DFT results

When IrAsSe [Pca21] is calculated with r2SCAN, the average electron effective mass is 0.75 m0.
We ran r2SCAN on orthorhombic BaPd<sub>5</sub>As<sub>2</sub> [Immm] and found that its As 4p orbital occupancy per atom is 3.7 and its As 4p-band center vs. E<sub>F</sub> (occupied states) is -4.26 eV.
When monoclinic Li<sub>2</sub>CdUS<sub>4</sub> [P2/m] is calculated with r2SCAN, the net spin moment is 0.25 μB/atom.
We ran r2SCAN+rVV10 on monoclinic Tl<sub>4</sub>N<sub>2</sub>Br<sub>5</sub> [C2/m] and found that its worst-axis ρ<sub>0λ</sub> is 471 ×10⁻¹⁶ Ω m².
We ran r2SCAN on cubic Y<sub>3</sub>ScO<sub>6</sub> [Ia-3] and found that its ⟨q<sub>Bader</sub>⟩(Y) is 2.20 e, its ⟨q<sub>Bader</sub>⟩(Sc) is 2.11 e and its ⟨q<sub>Bader</sub>⟩(O) is -1.45 e.
We ran r2SCAN on orthorhombic ScAg<sub>3</sub>In [Cmcm] and found that its colour parameter L* is 77, its colour parameter a* is 4, its CIELAB yellow-blue coordinate b* is 2 and its chroma in the CIE L*a*b* colour space is 5.
We ran r2SCAN on orthorhombic Ca<sub>2</sub>Mg<sub>3</sub>Ga<sub>4</sub> [Cmce] and found that its mean Ca Bader volume is 15.5 Å³, its mean Mg Bader volume is 8.4 Å³ and its mean Ga Bader volume is 35.3 Å³.
We ran r2SCAN on orthorhombic CaPdZn<sub>2</sub> [Pnma] and found that its volume is 19.0 Å³/atom.
When tetragonal BaCuIn<sub>2</sub>Sn [I4mm] is calculated with r2SCAN, the Ba 5p orbital occupancy per atom is 6.0, the Ba 5p-band center vs. E<sub>F</sub> (occupied states) is -13.77 eV, the Cu 3d orbital occupancy per atom is 9.8, the Cu 3d-band center vs. E<sub>F</sub> (occupied states) is -3.02 eV, the In 5s orbital occupancy per atom is 1.3 and the In 5s-band center vs. E<sub>F</sub> (occupied states) is -5.23 eV.
We ran r2SCAN on orthorhombic La<sub>3</sub>YIn [Cmcm] and found that its ε″ (interband, 0.5 eV) is 83, its ε″ (interband, 0.75 eV) is 56, its ε″ (interband, 1 eV) is 47, its ε″ (interband, 1.25 eV) is 36, its ε″ (interband, 1.5 eV) is 30 and its ε″ (interband, 2 eV) is 23.
We ran r2SCAN on monoclinic SrCaLaBiO<sub>6</sub> [Pc] and found that its elastic shear modulus is 57.0 GPa, its E-modulus is 147 GPa, its Poisson's coefficient ν is 0.29, its ρ is 6.37 g/cm^3, its bulk modulus B is 119 GPa and its elastic anisotropy index Aᵁ is 0.10.
When Ba2Pt4Ge3Bi [P-4m2] is calculated with r2SCAN, the ⟨q<sub>Bader</sub>⟩(Ba) is 1.31 e, the ⟨q<sub>Bader</sub>⟩(Pt) is -0.95 e, the ⟨q<sub>Bader</sub>⟩(Ge) is 0.27 e and the ⟨q<sub>Bader</sub>⟩(Bi) is 0.34 e.
When monoclinic KBiCuBr<sub>6</sub> [C2] is calculated with r2SCAN+U+rVV10, the magnitude of the Cu spin magnetic moment with spin-orbit coupling is 0.51 Bohr magnetons.
When monoclinic Rh<sub>2</sub>Cu [C2/m] is calculated with r2SCAN, the N(E<sub>F</sub>) is 1.08 per eV per atom.
When hexagonal Co3DyB2 [P6/mmm] is calculated with r2SCAN, the formation energy per atom is -0.43 eV atom⁻¹.
When Sr2FeAlO5 [Cmc21] is calculated with r2SCAN+U, the ⟨q<sub>Bader</sub>⟩(Sr) is 1.59 e, the ⟨q<sub>Bader</sub>⟩(Fe) is 1.81 e, the ⟨q<sub>Bader</sub>⟩(Al) is 2.55 e and the ⟨q<sub>Bader</sub>⟩(O) is -1.51 e.
We ran r2SCAN on orthorhombic Ti<sub>3</sub>AuAl<sub>2</sub> [Cmmm] and found that its elastic shear modulus is 67.9 GPa, its E-modulus is 173 GPa, its Poisson's coefficient ν is 0.27, its ρ is 6.68 g/cm^3, its bulk modulus B is 128 GPa and its elastic anisotropy index Aᵁ is 1.4.
When tetragonal Ir<sub>2</sub>PtB<sub>2</sub> [I4/mmm] is calculated with r2SCAN, the formation energy per atom is -0.21 eV atom⁻¹.
When triclinic NaLi<sub>2</sub>Mn(CO<sub>3</sub>)(PO<sub>4</sub>) [P-1] is calculated with r2SCAN+U shifted to the HSE06 gap, the threshold energy for direct absorption of 1 per micrometer is 6.13 eV, the computed absorption onset relative to the band gap is 0.79 eV, the threshold energy for direct absorption of 10 per micrometer is 7.24 eV, the 589 nm absorption coefficient due to k-conserving transitions is 0.00 per μm and the ideal solar cell efficiency for a 0.5 μm thick absorber with direct absorption only is 0.0 %.
When tetragonal YbPt<sub>2</sub>Si<sub>2</sub> [I4/mmm] is calculated with r2SCAN, the mean Yb Bader volume is 15.1 Å³, the mean Pt Bader volume is 21.8 Å³ and the mean Si Bader volume is 13.4 Å³.
When orthorhombic Rb<sub>2</sub>BiMoO<sub>4</sub>(PO<sub>4</sub>) [Ibca] is calculated with r2SCAN, the bulk/shear modulus ratio is 2.59, the P-wave velocity V<sub>P</sub> is 4.07 km s⁻¹, the sound velocity v<sub>T</sub> (shear mode) is 2.05 km s⁻¹, the mean sound speed is 2.30 km s⁻¹, the Θ<sub>D</sub> is 264 K and the κ<sub>L</sub>,min is 0.67 W/(m·K).
When orthorhombic Na<sub>3</sub>IrH<sub>6</sub> [Pnma] is calculated with HSE06, the computed band gap is 4.66 eV.
When Fe2V(PO4)3 [C2/c] is calculated with r2SCAN+U shifted to the HSE06 gap, the threshold energy for direct absorption of 1 per micrometer is 3.89 eV, the computed absorption onset relative to the band gap is 0.47 eV, the threshold energy for direct absorption of 10 per micrometer is 4.28 eV, the 589 nm absorption coefficient due to k-conserving transitions is 0.00 per μm and the ideal solar cell efficiency for a 0.5 μm thick absorber with direct absorption only is 0.2 %.
When V2Ir2GeSi [Pm] is calculated with r2SCAN, the valence-band separation E<sub>v1</sub> − E<sub>v2</sub> is 0.00 eV.
We ran r2SCAN shifted to the HSE06 gap on rhombohedral SrHg(SeO<sub>3</sub>)<sub>2</sub> [R-3] and found that its threshold energy for direct absorption of 1 per micrometer is 3.92 eV, its computed absorption onset relative to the band gap is 0.33 eV, its threshold energy for direct absorption of 10 per micrometer is 4.48 eV, its 589 nm absorption coefficient due to k-conserving transitions is 0.00 per μm and its ideal solar cell efficiency for a 0.5 μm thick absorber with direct absorption only is 0.1 %.
When monoclinic Y<sub>2</sub>Mo<sub>2</sub>Si<sub>2</sub>C [C2/m] is calculated with r2SCAN, the elastic shear modulus is 77.6 GPa, the E-modulus is 198 GPa, the Poisson's coefficient ν is 0.27, the ρ is 5.91 g/cm^3, the bulk modulus B is 144 GPa and the elastic anisotropy index Aᵁ is 0.66.
When orthorhombic Sr<sub>3</sub>Ni<sub>6</sub>Sb<sub>4</sub>As<sub>2</sub> [Immm] is calculated with r2SCAN, the ε″ (interband, 0.5 eV) is 42, the ε″ (interband, 0.75 eV) is 24, the ε″ (interband, 1 eV) is 21, the ε″ (interband, 1.25 eV) is 22, the ε″ (interband, 1.5 eV) is 17 and the ε″ (interband, 2 eV) is 11.
We ran r2SCAN on orthorhombic CuCrVS<sub>4</sub> [Imma] and found that its Cu 3d partial density of states at the Fermi level per eV per Cu atom is 0.25, its Cr 3d partial density of states at the Fermi level per eV per Cr atom is 0.18, its V 3d partial density of states at the Fermi level per eV per V atom is 1.00 and its S 3p partial density of states at the Fermi level per eV per S atom is 0.20.
When orthorhombic Ba2SiO4 [Pnma] is calculated with GW (G0W0@r2SCAN), the computed smallest direct gap is 7.48 eV, the QP renormalization factor Z<sub>VBM</sub> is 0.78, the QP weight at the CBM is 0.85, the computed band gap in the presence of spin-orbit coupling is 7.48 eV and the computed lowest direct energy gap with spin–orbit effects is 7.48 eV.
We ran r2SCAN on tetragonal ZrTi<sub>2</sub>In [P4/mmm] and found that its magnitude of the Ti quadrupole coupling constant is 14.8 MHz, its highest pure quadrupole resonance frequency of titanium is 3.14 MHz, its principal component of the electric field gradient at the indium site is 2.47 ×10²¹ V/m², its EFG asymmetry (In) is 0.00, its magnitude of the In quadrupole coupling constant is 46.2 MHz and its highest pure quadrupole resonance frequency of indium is 7.70 MHz.
We ran r2SCAN+rVV10 on rhombohedral NaLuTe<sub>2</sub> [R-3m] and found that its formation energy relative to the convex hull is 0.0 meV/atom, its cohesive energy E<sub>c</sub> is 4.17 eV atom⁻¹, its ρ is 6.26 g/cm^3 and its energy of formation including the spin-orbit interaction is -1.481 eV atom⁻¹.
We ran r2SCAN+rVV10 on orthorhombic SrCuBr<sub>3</sub> [Pna2<sub>1</sub>] and found that its ⟨q<sub>Bader</sub>⟩(Sr) is 1.60 e, its ⟨q<sub>Bader</sub>⟩(Cu) is 0.49 e and its ⟨q<sub>Bader</sub>⟩(Br) is -0.70 e.